Simulation summary

NH₂ adsorbed on Ru(101̄5) precovered with 1.2 dmpd per nm², 1.69 nm² cell, dmpd: 2,4-dimethylpentadienyl; RPBE//rev-vdW-DF2 (remark: the same calculation in rev-vdW-DF2 missed its lab check on clean surfaces; the clean surface's cell may differ in width); ΔΔE_ads vs. clean surface (positive = weaker binding) 0.17 eV
HCOOH adsorbed on Rh(211) precovered with 1.7 (MeCp) per nm², 1.78 nm² cell; r²SCAN+rVV10//rev-vdW-DF2 (remark: the same calculation in rev-vdW-DF2 missed its lab check on clean surfaces; the layer has a lower arrangement that the search missed; the slab's lower magnetic state isn't used; the clean surface's cell may differ in width); ΔΔE_ads vs. clean surface (positive = weaker binding) 0.00 eV